First-principles data

- gas-phase dissociative ionization e⁻ + InMe2(iPr) → InMe(iPr) + CH3⁺ + 2 e⁻: B2GP-PLYP-D3(BJ)//ωB97X-D3(BJ) (remark: not checked against measurements) 0 K thermochemical threshold energy 12.36 eV
- amorphous TiO2 with 4.1 OH per nm², HfCl4 adsorbed on a full inhibitor layer of bis(dimethylamino)dimethylsilane (bound by SiMe2(NMe2)2 + H* → SiC4H12N* + C2H7N; 2.0 per nm²), less one molecule per cell,, 1.46 nm² cell, gas at 10 Pa: transition-state theory on HSE06-D3(BJ)//r2SCAN+rVV10 (remark: not checked against measurements; one patch of a glass that a learned potential made; with estimated vibrations) log10 of the equilibrium fractional coverage by the intact molecule at 250 °C, ignoring reactions 0.0
- free-standing ZrO$_{2}$ slab (parent phase: tetragonal P42/nmc, orientation: (001), cation layers: 6), orientation given for a 3.6 × 3.6 × 5.2 Å bulk cell, each surface carrying 2 adsorbed HCl per 26 Å²: r2SCAN on r2SCAN+rVV10 geometries (remark: not checked against measurements) γ$_{surf}$ (mean of both faces, relative to the crystal and free HCl at 0 K) -0.16 J m-2, excess energy over the bulk monoclinic (P21/c) polymorph and free HCl molecules at 0 K 36.6 meV per cation, energy of the uncleaved crystal above the bulk monoclinic phase (space group P21/c) 79.8 meV per cation, binding energy per adsorbed HCl relative to the pristine film (negative for favorable binding) -1.246 eV
- isolated Ga⁰–Lu⁰ atom pair, state: lowest found, energy reference: free atoms: scalar-relativistic LDA (remark: not checked against measurements) potential energy of interaction with the atoms 0.35 Å apart 7749.1 eV, potential energy of interaction with the atoms 0.4 Å apart 5210.0 eV, potential energy of interaction with the atoms 0.45 Å apart 3634.5 eV, potential energy of interaction with the atoms 0.5 Å apart 2605.5 eV, potential energy of interaction with the atoms 0.6 Å apart 1395.9 eV, potential energy of interaction with the atoms 0.7 Å apart 760.1 eV